First-principles data

- LiLu2O6Os (P21/c): SevenNet-0 (machine-learned potential) lowest optical phonon frequency at Γ (imaginary shown as negative) 47.97 cm⁻¹
- Sr2GeO4 (strontium orthogermanate) (I4/mmm): SevenNet-0 (machine-learned potential) bulk modulus 111 GPa
- Au6Si (R-3m): SevenNet-l3i5 (machine-learned potential) formation energy from the elements 0.1 eV atom⁻¹
- CGeSn8 (R3m): DFT (r2SCAN) mass per unit volume 5.695 g/cm3, average distance from each atom to its closest neighbor 2.602 Å, lattice parameter a 4.379 Å, c 54.48 Å, average distance from the Sn site to its first coordination shell 2.730 Å
- Cu4PtU (F-43m): MACE-MPA-0 (machine-learned potential) lowest optical phonon frequency at Γ (imaginary shown as negative) 85.36 cm⁻¹
- Bi2CdS4 (R-3m), uniaxial [1-100] strain of +0.75%: rev-vdW-DF2 hole conductivity effective mass (directional harmonic mean) 0.879 m_e, energy relative to the unstrained structure 0.271 meV/atom, axial stress under uniaxial loading (tensile positive) 0.525 GPa
- HfW2O8 (hafnium tungstate) (P-3m1), +2% equibiaxial strain in (0001), other strain components zero: LMBJ calculated lowest direct band-gap energy E_dir 4.991 eV
- AlAs2Sb (P3m1): DFT-PBEsol formation energy from the elements 0.0 eV atom⁻¹
- Co3FeMnNi3 (Cccm), -1% (001) biaxial strain: hybrid DFT (HSE06) near-Fermi-level density of states (DOS, window half-width ≈ 0.4 eV) 0.246 states/eV per atom, spin polarization around the Fermi energy -19.95 %, maximum site-projected spin moment 3.822 μ_B
- C6Cl4O2 (P21/c): r2SCAN+rVV10 (remark: doubtful) electron effective mass 3.57 m_e
- Cu3VZr2 (P4/mmm): r2SCAN+rVV10 (remark: doubtful: the cells may be in different spin or electronic states, so their differences needn't come from the stated change) near-Fermi-level density of states (DOS, window half-width ≈ 0.2 eV) 1.047 states/eV per atom
- Ge4Nb4TaTi (P4/m), +1.5% (110) biaxial strain: DFT-PBEsol mean atomic volume 17 Å³/atom
- Mg6O8Ti (Fm-3m), uniaxial [001] strain of +2%: PET-OMAD-S (machine-learned potential) lowest optical phonon frequency at Γ (imaginary shown as negative) 179.3 cm⁻¹
- PbSrPBr (R3m), on the lattice of BaSrPBr: DFT-PBEsol arithmetic mean of the Voigt and Reuss shear moduli 10.62 GPa, VRH-averaged elastic modulus E 25.33 GPa, elastic constant C11 41.46 GPa, elastic constant C12 9.34 GPa, elastic constant C13 6.26 GPa
- F6MoNaRb (P312): SevenNet-0 (machine-learned potential) arithmetic mean of the Voigt and Reuss shear moduli 6.69 GPa, VRH-averaged elastic modulus E 17.91 GPa, elastic constant C11 33.39 GPa, elastic constant C12 20.40 GPa, elastic constant C13 12.26 GPa, elastic constant C33 20.17 GPa
- CoCuMg2N2 (Pmmm): DFT (r2SCAN) mass per unit volume 4.494 g/cm3, average distance from each atom to its closest neighbor 1.930 Å, lattice parameter a 3.453 Å, b-axis lattice constant 3.620 Å, c 5.885 Å, mean bond length between the Mg site and its 4 nearest neighbours 2.300 Å
- BaInNi4O7 (F-43m): MACE-MPA-0 (machine-learned potential) elastic constant C11 105.4 GPa, elastic constant C12 79.95 GPa, elastic constant C44 -48.72 GPa
- Ni2SbSn (Amm2): DFT-PBEsol (remark: doubtful) near-Fermi-level density of states (DOS, window half-width ≈ 0.4 eV) 0.480 states/eV per atom
- Br2HIn (I4/mcm): DFT-PBEsol mean atomic volume 26 Å³/atom
- Ba2FeO6Pb (Fm-3m), under 9 GPa pressure: TM (remark: not the ground state) net spin moment 0.3 μB/atom
- Bi2O7Sr2 (C2/m): B1WC calculated energy band gap 2.4 eV
- Cd2K2SSeTe (Cm), -0.75% (001) biaxial strain: DFT (r2SCAN) (remark: doubtful) hole conductivity effective mass (directional harmonic mean) 0.561 m_e
- As2BaHfO8 (P-3m1): DFT (LDA) hole conductivity effective mass (directional harmonic mean) 1.851 m_e
- NaBiS2 (Pmmn): DFT-PBEsol ΔE relative to the I41/amd configuration -5.337 meV/atom